## Ba2Mg3In4Al in C222, tin substituting for magnesium (4-fold site), on 1 of 9 sublattice sites
GGA-PBEsol results
density of states within about 0.4 eV of the Fermi energy: 0.417 states/eV per atom

## NbWV2S8 in P3m1, neutral oxygen in an interstitial position, 36 atoms per supercell
HSE06+D3(BJ) results
density of states within about 0.4 eV of the Fermi energy: 0.099 states/eV per atom
degree of spin polarisation around EF: -32.56 %
net spin magnetic moment per cell: 8.785 μB
largest atomic spin magnetic moment: 1.160 μB

## GeSi3C in R3m, cobalt substituting for silicon (site 3 of 6), on 1 of 18 sublattice sites
LDA results
density of states within about 0.4 eV of the Fermi energy: 0.183 states/eV per atom

## WV3Se8, neutral vacancy on the selenium sublattice (site 4 of 4) in a sheet, 36 atoms per supercell
v2-sregTM results
density of states within about 0.4 eV of the Fermi energy: 0.430 states/eV per atom
degree of spin polarisation around EF: -7.48 %
net spin magnetic moment per cell: 3.873 μB
largest atomic spin magnetic moment: 0.655 μB

## Ta6NbMo in Cmmm, neutral niobium antisite on the molybdenum site, 32 atoms per supercell
r2SCAN+SOC results
density of states within about 0.4 eV of the Fermi energy: 1.231 states/eV per atom

## MnCo2PdNi4 in Pmmm
GGA-PBEsol results
density of states within about 0.4 eV of the Fermi energy: 1.398 states/eV per atom
degree of spin polarisation around EF: -33.10 %
largest atomic spin magnetic moment: 2.858 μB

## Hf3MoC4 in P-1
MS-PBEl results
density of states within about 0.4 eV of the Fermi energy: 0.314 states/eV per atom

## Ni3CuAl6 in P3m1
GGA-PBEsol results
density of states within about 0.4 eV of the Fermi energy: 0.230 states/eV per atom

## Hf4TaSSe9 in P1, neutral vacancy on the selenium sublattice (site 2 of 9), 30 atoms per supercell
r²SCAN results
density of states within about 0.4 eV of the Fermi energy: 0.312 states/eV per atom

## MgPd4In3 in I4/mmm, Al substituting for Mg, 1 in 4
N12 results
density of states within about 0.4 eV of the Fermi energy: 0.338 states/eV per atom

## ZrNbTe4 in P-3m1
OFR2 results
density of states within about 0.4 eV of the Fermi energy: 0.504 states/eV per atom

## Ba2ZnAl7 in P-4m2
LDA results
density of states within about 0.4 eV of the Fermi energy: 0.312 states/eV per atom

## TaNb2MoS8 in P-6m2, antimony substituting for tantalum, on 1 of 4 sublattice sites
MS-PBEl results
density of states within about 0.4 eV of the Fermi energy: 0.322 states/eV per atom
degree of spin polarisation around EF: -29.60 %
largest atomic spin magnetic moment: 0.564 μB

## Au12CuIn3 in P4/mmm, lead substituting for indium (site 1 of 2), on 1 of 6 sublattice sites
OFR2 results
density of states within about 0.4 eV of the Fermi energy: 0.333 states/eV per atom

## Sn2S3Te in P3m1, neutral tin self-interstitial, 24 atoms per supercell
HSE06+D3(BJ) results
density of states within about 0.4 eV of the Fermi energy: 0.234 states/eV per atom

## FeCoNiAl in F-43m
MS1 results
density of states within about 0.4 eV of the Fermi energy: 0.645 states/eV per atom
degree of spin polarisation around EF: -53.71 %
largest atomic spin magnetic moment: 3.014 μB